m-ZrO2, V_O-Al_Zr pair, charge +2, spin 1/2, on the O site with 3 Zr at a mean 2.09 Å, about C1 symmetry, nucleus: Zr with 6 O at 2.02 to 2.22 Å, 2.15 Å from the atom with the most spin by PBEsol on HSE06 geometries (remark: the isotropic part is numerically unsure by about 3 MHz; the isotropic part lacks core polarization) -> isotropic component of the ⁹¹Zr hyperfine tensor 10.8 MHz
ZrSiO4 [I41/amd], vacancy of O next to a vacancy of O, charge -3, spin 1/2, about C1 symmetry, nucleus: Zr with 6 O at 2.20 to 2.68 Å and 1 Zr at 3.09 Å, with the most spin by PBEsol on HSE06 geometries (remark: hardly checked against measurements for such a metal; much of the isotropic part may be the PAW potential's error; the isotropic part is numerically unsure by about 3 MHz; the orbital term is left out, and may be large; the isotropic part lacks core polarization) -> isotropic component of the ⁹¹Zr hyperfine tensor 54.0 MHz
HfZrO4 [Pc], Sc_Hf-La_Zr pair, polar orthorhombic phase, Hf and Zr in alternate (001) planes, charge -1, spin 1/2, about C1 symmetry, nucleus: Zr with 7 O at 2.03 to 2.28 Å, 2.09 Å from the atom with the most spin by r²SCAN on HSE06 geometries (remark: this charge is never the stable one; the isotropic part is numerically unsure by about 3 MHz; the isotropic part lacks core polarization; in a test radical the isotropic part was over 25% off the all-electron value) -> isotropic component of the ⁹¹Zr hyperfine tensor 12.5 MHz